Simulation summary

According to DFT-HSE06, a scandium-for-hafnium substitution in hafnium iodide (C2/c, No. 15) (remark: further charges may be stable) has a trap level E<sub>t</sub> − E<sub>v</sub> (0/+1) of 0.28 eV, a trap depth E<sub>c</sub> − E<sub>t</sub> (0/+1) of 2.58 eV, a trap level E<sub>t</sub> − E<sub>v</sub> (−1/0) of 0.78 eV and a trap depth E<sub>c</sub> − E<sub>t</sub> (−1/0) of 2.08 eV.

According to r2SCAN+rVV10, C<sub>14</sub>H<sub>10</sub>MnN<sub>6</sub>Ni (C2/m, No. 12) has a hull distance of 228 meV per atom, a crystal binding energy relative to isolated atoms of 5.24 eV atom⁻¹ and a ρ of 1.68 g/cm3.

According to r2SCAN with HSE06 band edges, a tin-for-indium substitution in AgInS<sub>4</sub>Zn<sub>2</sub> (I-42m, No. 121) (in the growth that favours it most) (remark: further charges may be stable) has a formation energy with the Fermi level at midgap of 0.30 eV.

According to r2SCAN with HSE06 band edges, BaZnO2 (P3121) has a Fermi-level limit for hole doping measured upward from the top of the valence band of 0.41 eV and an n-type doping limit below the CBM of 0.37 eV.